DFT results

DFT-PBEsol run on BaPt2Zn4 (P42/mnm) finished: average DOS within approximately ±0.4 eV of the Fermi level = 0.293 states/eV per atom, Voigt–Reuss–Hill shear modulus = 31.21 GPa, Hill Young's modulus EH = 84.59 GPa, elastic stiffness c11 = 118.5 GPa, elastic stiffness c12 = 77.54 GPa, elastic stiffness c13 = 86.58 GPa
DFT-PBEsol run on Sc4AgZnGa2 (No. 166), neutral Sc_Ga, 32-atom cell finished: average DOS within approximately ±0.4 eV of the Fermi level = 0.955 states/eV per atom
DFT-PBEsol run on Pt2CuAl3 (No. 115), Cd_Al (next to 4 Pt), 1 in 12 finished: average DOS within approximately ±0.4 eV of the Fermi level = 0.387 states/eV per atom
DFT-PBEsol run on Mg2YPt9 (P4/mmm), Cd substituting for Mg, 1 in 4 finished: average DOS within approximately ±0.4 eV of the Fermi level = 0.769 states/eV per atom
DFT-PBEsol run on Zr2CoPt3Si4 (No. 115) finished: average DOS within approximately ±0.4 eV of the Fermi level = 0.325 states/eV per atom, spin polarization near the Fermi level = 6.03 %
hybrid DFT (HSE06) run on AgAl (No. 156), Zn_Al (site 1 of 3), 8.33% Zn finished: average DOS within approximately ±0.4 eV of the Fermi level = 0.270 states/eV per atom
DFT-PBEsol run on Sr2Pt3GaSi4 (No. 115) finished: average DOS within approximately ±0.4 eV of the Fermi level = 0.371 states/eV per atom
DFT (r2SCAN) run on χ-WCo3, Mg_Co, 1 in 18 finished: average DOS within approximately ±0.4 eV of the Fermi level = 0.627 states/eV per atom, spin polarization near the Fermi level = 0.91 %, M_tot per cell = 7.565 Bohr magnetons, maximum local spin moment = 1.003 Bohr magnetons
hybrid DFT (HSE06) run on La2Pt4NiGa3 (No. 115) finished: average DOS within approximately ±0.4 eV of the Fermi level = 0.432 states/eV per atom
DFT (r2SCAN) run on WFe2Al (No. 123) finished: average DOS within approximately ±0.4 eV of the Fermi level = 0.806 states/eV per atom
DFT (r2SCAN) run on TaNb2WP4 (No. 25) finished: average DOS within approximately ±0.4 eV of the Fermi level = 0.315 states/eV per atom
MS0 run on BaSrZn2Sn2 (No. 164), neutral Zn_Sn, 24-atom cell finished: average DOS within approximately ±0.4 eV of the Fermi level = 0.385 states/eV per atom